{"compound": "Ru2Al3", "space_group": "No. 139", "system": "Na diffusion via vacancies, substitutional on the Ru site, paired with V_Ru", "method": "optB86b-vdW on r2SCAN geometries", "remark": "not checked against measurements; an upper bound; activation energies built on it missed their lab check", "migration energy in the (001) plane [eV]": 3.27, "upper bound on the migration barrier for three-dimensional diffusion [eV]": 6.40, "maximum saddle-point energy of the dopant-moving jumps, with the lowest dopant–vacancy pair as zero [eV]": 1.64}
{"compound": "W5Si3", "space_group": "I4/mcm", "system": "interstitial W", "method": "RPBE", "remark": "the same calculation in r2SCAN missed its lab check on diffusion in compounds; its lowest form is W on Si's site plus Si interstitial; a lower path may exist; the path runs obliquely to this direction", "basal-plane migration energy [eV]": 1.96, "activation energy for diffusion in the basal plane (formation + migration), stoichiometric crystal at 300 °C [eV]": 6.67, "in-plane (basal) migration barrier Em (reference: lowest metastable intermediate on the path) [eV]": 1.71, "saddle-point energy relative to the unreconstructed defect, in the basal plane [eV]": 1.19}
{"compound": "rhodium aluminide", "space_group": "No. 221", "system": "Bi diffusion via vacancies, substitutional on the Rh site, paired with V_Rh", "method": "optB86b-vdW on r2SCAN geometries", "remark": "not checked against measurements; an upper bound; activation energies built on it missed their lab check", "migration energy for three-dimensional diffusion [eV]": 3.17, "maximum saddle-point energy of the dopant-moving jumps, with the lowest dopant–vacancy pair as zero [eV]": 1.50}
{"compound": "trinickel silicide", "space_group": "No. 221", "system": "Ga_{i} diffusion", "method": "RPBE on r2SCAN geometries", "remark": "not checked against measurements", "migration energy in the (010) plane [eV]": 0.88, "migration energy for three-dimensional diffusion [eV]": 1.32, "highest saddle-point energy along the Ga diffusion path relative to bulk Ga [eV]": 3.89}